First-principles data

crystal & case & functional & remark & result \\
\hline
AlN (P63mc) with Pb on 2.78% of the Al sites (1.3×10²¹ cm⁻³) & periodic array of neutral dopants, at the undoped r2SCAN lattice, no spin-orbit coupling & r2SCAN & not checked against measurements & calculated mean energy of the majority-spin impurity band in the gap (above the valence band edge) 2.68 eV; calculated bottom of the majority-spin impurity band in the gap (above the valence band edge) 2.49 eV; calculated top of the majority-spin impurity band in the gap (above the valence band edge) 2.76 eV; filling of the majority-spin impurity band in the gap 100 %; share on Pb of the majority-spin impurity band in the gap 34 %; share on Pb's neighbors of the majority-spin impurity band in the gap 54 % \\
carbon-doped cubic BN (space group F-43m), 6.25% B-site substitution, 5.3×10²¹ cm⁻³ & neutral impurities periodically arranged on sites of 3m symmetry, undoped crystal's r2SCAN cell dimensions, no spin-orbit interaction & HSE06 on r2SCAN geometries & not checked against measurements; the valence band edge is ill-defined & calculated mean energy of the majority-spin impurity band in the gap (above the valence band edge) 3.59 eV; calculated bottom of the majority-spin impurity band in the gap (above the valence band edge) 3.00 eV; calculated top of the majority-spin impurity band in the gap (above the valence band edge) 3.69 eV; filling of the majority-spin impurity band in the gap 100 %; share on C of the majority-spin impurity band in the gap 46 %; share on C's neighbors of the majority-spin impurity band in the gap 32 % \\
2H-MoTe2 (P63/mmc) containing 1.6×10²¹ cm⁻³ substitutional Re_Mo defects (12.5% of Mo sites) & bulk layered material, dopants in the neutral charge state, periodically repeated, pristine-host r2SCAN+rVV10 cell, C2v (mm2) point symmetry at the dopant site, without SOC & r2SCAN on r2SCAN+rVV10 geometries & not checked against measurements; another form is close in energy, and other methods may prefer it & calculated mean energy of the majority-spin impurity band in the gap (above the valence band edge) 0.51 eV; calculated bottom of the majority-spin impurity band in the gap (above the valence band edge) 0.24 eV; calculated top of the majority-spin impurity band in the gap (above the valence band edge) 0.63 eV; filling of the majority-spin impurity band in the gap 98 %; share on Re of the majority-spin impurity band in the gap 29 %; share on Re's neighbors of the majority-spin impurity band in the gap 14 % \\
germanium-doped cubic BN (space group F-43m), 6.25% N-site substitution, 5.3×10²¹ cm⁻³ & neutral impurities periodically arranged on sites of -43m symmetry, undoped crystal's r2SCAN cell dimensions, no spin-orbit interaction & r2SCAN & not checked against measurements; another form is close in energy, and other methods may prefer it; its carriers are neither clearly free nor bound; the valence band edge is ill-defined & calculated mean energy of the majority-spin impurity band in the gap (above the valence band edge) 1.47 eV; calculated bottom of the majority-spin impurity band in the gap (above the valence band edge) 1.04 eV; calculated top of the majority-spin impurity band in the gap (above the valence band edge) 2.05 eV; filling of the majority-spin impurity band in the gap 99 %; share on Ge of the majority-spin impurity band in the gap 34 %; share on Ge's neighbors of the majority-spin impurity band in the gap 28 % \\